Computed values

Within RPBE//rev-vdW-DF2, the reaction ZrCpCl3* + H* → ZrCpCl2* + HCl* on Al-terminated D023-ZrAl3(110) (remark: this method puts whole depositions too far uphill) is found to have a ΔE_rxn (species adsorbed separately) of 1.01 eV.